crystal  space group  case  method  remark  result
IrSn$_{2}$Pb$_{2}$  Pnc2, no. 30  -  LAK  -  density of states within about 0.4 eV of the Fermi energy 0.436 states/eV per atom; mixing energy relative to IrSn$_{4}$ and IrPb$_{4}$ in the P4/nbm structure 12.67 meV per atom
Ca$_{4}$Sc$_{4}$AlZn$_{15}$  R3m, no. 160  -  r2SCAN+rVV10  doubtful: the average over energy may be far from the value at the Fermi level itself, and can even change the other way  density of states within about 0.4 eV of the Fermi energy 0.477 states/eV per atom
W$_{2}$TiMoTe$_{8}$  Pmm2, no. 25  -  N12  -  density of states within about 0.4 eV of the Fermi energy 0.486 states/eV per atom
Au$_{5}$Ag  P4/mmm, no. 123  neutral vacancy on the Au sublattice (VAu) (site 3 of 3), 24-atom supercell  DFT (PBEsol)  -  density of states within about 0.4 eV of the Fermi energy 0.304 states/eV per atom
TiPt$_{2}$Cu  P4/mmm, no. 123  Zn atom occupying a Cu lattice site (ZnCu), substituted fraction x = 1/8  hybrid DFT (HSE06)  -  density of states within about 0.4 eV of the Fermi energy 0.309 states/eV per atom
Ru$_{2}$CoNi$_{2}$Al$_{3}$  R3m, no. 160  neutral Ru antisite on the Al site (RuAl) (site 2 of 3), 32-atom supercell  DFT (PBEsol)  -  density of states within about 0.4 eV of the Fermi energy 0.841 states/eV per atom; spin polarisation near the Fermi level -28.51 %; net μ$_{spin}$ per cell 11.12 μ_B; max. atomic spin moment m$_{s}$ 1.736 μ_B
Zr$_{4}$IrGa  I422, no. 97  neutral Zr antisite on the Ir site (ZrIr), 24-atom supercell  DFT (r2SCAN)  -  density of states within about 0.4 eV of the Fermi energy 0.990 states/eV per atom
CrRh3  Pm-3m  -  DFT (r2SCAN)  -  density of states within about 0.4 eV of the Fermi energy 1.015 states/eV per atom; spin polarisation near the Fermi level 23.06 %; max. atomic spin moment m$_{s}$ 2.811 μ_B
Zn$_{7}$Al  Fm$\bar{3}$m, no. 225  Hg atom occupying an Al lattice site (HgAl), substituted fraction x = 1/4  EV93  -  density of states within about 0.4 eV of the Fermi energy 0.312 states/eV per atom
Pt$_{2}$CuZn  P4/mmm, no. 123  neutral vacancy on the Pt sublattice (VPt), 32-atom supercell  DFT (r2SCAN)  -  density of states within about 0.4 eV of the Fermi energy 0.502 states/eV per atom
TiNbAl$_{2}$  P4/mmm, no. 123  -  DFT (r2SCAN)  -  density of states within about 0.4 eV of the Fermi energy 0.634 states/eV per atom
HfZr$_{2}$  P6/mmm, no. 191  neutral Zr antisite on the Hf site (ZrHf), 36-atom supercell  N12  -  density of states within about 0.4 eV of the Fermi energy 0.923 states/eV per atom